Simulation summary

[r2SCAN+rVV10] Fm-3m NiSi2(110) on I4/mmm Ba4As2O(001): minimum atom–atom distance between film and substrate = 2.44 Å, dipole-induced potential shift at the interface = 1.67 eV
[r2SCAN+rVV10] tetragonal ThOS(001)/tetragonal Ba2SnO4(001) stack: W_sep = 0.620 J/m^2, minimum atom–atom distance between film and substrate = 3.09 Å, dipole-induced potential shift at the interface = 1.34 eV